Calculated properties

near-interface oxygen vacancy in a-HfO2/a-In2O3, 0.6 Å into the amorphous In2O3 from interface 1 / TASK (remark: one site in one model; shallow levels aren't counted; a lower structure may be missing) / equilibrium charge state for E_F = E_VBM of a-In2O3: 2 e / q(E_F = E_CBM), a-In2O3: 0.00 e